DFT results

DFT (LDA) gives a neutral F vacancy (4-fold site) in K2NaCdF6 in I4/m (30-atom cell) (remark: doubtful: the average over energy may be far from the value at the Fermi level itself, and can even change the other way) a density of states N(E) averaged over approximately EF ± 0.4 eV of 0.513 states/eV per atom.
TASK predicts that a neutral W vacancy (next to 4 S and 2 Se) in TaW3S7Se in Pm (24-atom cell) has a density of states N(E) averaged over approximately EF ± 0.4 eV of 0.325 states/eV per atom.
DFT (LDA) predicts that VCo3 in Pm-3m has a density of states N(E) averaged over approximately EF ± 0.4 eV of 1.059 states/eV per atom.
r²SCAN+SOC gives Nb8AsP7 in Amm2 a density of states N(E) averaged over approximately EF ± 0.4 eV of 0.241 states/eV per atom.
DFT (r2SCAN) gives LaPt₅Sb in P-1 a density of states N(E) averaged over approximately EF ± 0.4 eV of 0.507 states/eV per atom.
r²SCAN+D4 gives Vac_N[0] (site 3 of 3) in AsGa₆N₃P₂ in Pm (24-site supercell) a density of states N(E) averaged over approximately EF ± 0.4 eV of 0.130 states/eV per atom.
MS-PBEl gives La2Y3ScTe6 in P-1 a density of states N(E) averaged over approximately EF ± 0.4 eV of 0.666 states/eV per atom.
DFT (r2SCAN) gives Co₅Cu₃Ni₆Ru in P31m a density of states N(E) averaged over approximately EF ± 0.4 eV of 0.793 states/eV per atom, a DOS spin polarization near EF of -46.51 % and a maximum spin magnetic moment on a single atom of 1.867 Bohr magnetons.
DFT (r2SCAN) predicts that Sn_In (site 3 of 3) in Ag₆Au₅In₃ in P3m1 (11.1% Sn substitution) has a density of states N(E) averaged over approximately EF ± 0.4 eV of 0.280 states/eV per atom.
DFT (r2SCAN) gives Ag_Pd (site 2 of 4) in NiPd₉V₂ in P4/mmm (1 in every 36 substituted) a density of states N(E) averaged over approximately EF ± 0.4 eV of 0.945 states/eV per atom, a DOS spin polarization near EF of 21.40 %, a total magnetization of the cell of 17.2 Bohr magnetons and a maximum spin magnetic moment on a single atom of 1.594 Bohr magnetons.
hybrid DFT (HSE06) predicts that Ba₆Ge₄In₃Zn in C2 has a density of states N(E) averaged over approximately EF ± 0.4 eV of 0.345 states/eV per atom.
vdW-DF gives Ag₆Ca₃Si₂Sn₄ in C2/m a density of states N(E) averaged over approximately EF ± 0.4 eV of 0.337 states/eV per atom.
hybrid DFT (HSE06) predicts that a neutral As-on-Si antisite in Nb5SiAs2 in C2/c (32-atom cell) has a density of states N(E) averaged over approximately EF ± 0.4 eV of 0.434 states/eV per atom.
HISS gives Ge_Ga (6-fold site) in AlGa₈Ni₆ in R-3 (1 in every 16 substituted) a density of states N(E) averaged over approximately EF ± 0.4 eV of 0.200 states/eV per atom.
r²SCAN+D4 gives a neutral Ga vacancy (site 4 of 6) in Ga3AlN3P in P3m1 (48-atom cell) a density of states N(E) averaged over approximately EF ± 0.4 eV of 0.165 states/eV per atom.
DFT (r2SCAN) gives HfPd₄Ti₄Zr₃ in I4mm a density of states N(E) averaged over approximately EF ± 0.4 eV of 0.716 states/eV per atom and an excess enthalpy over a mechanical mixture of P4/mmm ZrTiPd and P4/mmm HfTiPd of 0.040 meV/atom.
hybrid DFT (HSE06) gives B11 AuTi in P4/nmm a density of states N(E) averaged over approximately EF ± 0.4 eV of 0.377 states/eV per atom.
HSE06+D3(BJ) predicts that Bi substituting for Te in Pt2Se3Te in Pm (1 in 4) has a density of states N(E) averaged over approximately EF ± 0.4 eV of 0.157 states/eV per atom.
TM gives Co₂Rh₆Ru in Immm a density of states N(E) averaged over approximately EF ± 0.4 eV of 1.362 states/eV per atom, a DOS spin polarization near EF of 5.10 % and a maximum spin magnetic moment on a single atom of 1.300 Bohr magnetons.
DFT-PBEsol predicts that RuTi₂ in P4/mmm has a density of states N(E) averaged over approximately EF ± 0.4 eV of 0.826 states/eV per atom.
DFT-PBEsol predicts that Vac_Si[0] in HfSi₂Ta₃ in Fmm2 (36-site supercell) has a density of states N(E) averaged over approximately EF ± 0.4 eV of 0.619 states/eV per atom.
optB88-vdW predicts that Vac_Cr[0] in Al₂CrCu in P4/mmm (32-site supercell) has a density of states N(E) averaged over approximately EF ± 0.4 eV of 0.545 states/eV per atom, a DOS spin polarization near EF of -4.39 %, a total magnetization of the cell of 9.573 Bohr magnetons and a maximum spin magnetic moment on a single atom of 1.871 Bohr magnetons.
DFT-PBEsol gives Zn_Al (9-fold site) in Al₆IrLa in P4/mmm (1 in every 24 substituted) a density of states N(E) averaged over approximately EF ± 0.4 eV of 0.340 states/eV per atom.
DFT-PBEsol gives Fe_Cu in triclinic copper tungstate (1 in every 4 substituted) (remark: not the ground state) a density of states N(E) averaged over approximately EF ± 0.4 eV of 0.324 states/eV per atom, a DOS spin polarization near EF of -71.86 %, a total magnetization of the cell of 7 Bohr magnetons and a maximum spin magnetic moment on a single atom of 3.765 Bohr magnetons.